DFT results

Within RPBE//rev-vdW-DF2, the reaction ScCp2Cl* → Sc(cyclo[CCHCHCHCH])CpCl* + H* on Sc/Si-terminated ScSi(010) (axes c < a < b) is found to have an activation energy (Ea) relative to the adsorbed reactant state of 0.74 eV and a TS energy vs. gas-phase reactant of 0.08 eV.

A C atom (in C2H3O2, which has no bond to the surface; bonded to 2 O and C) of reacted acetic acid (split into C2H3O2 (with no bond to the surface) and H (on N)) on GaN(0001), with NH2 on three in four of the top Ga atoms and NH3 on the rest (coverage 0.95 per nm²) was studied in PBEsol ΔSCF on r2SCAN+rVV10 geometries (remark: its lab check passed, but had no case like this; the slab has an unscreened polarization field; the slab's own field lowers the top's lines by roughly 0.2 eV against the substrate's; other products may be lower), where its C 1s BE (vs. E_vac of the adsorbate-free surface, one-point calibration to experiment) equals 291.74 eV.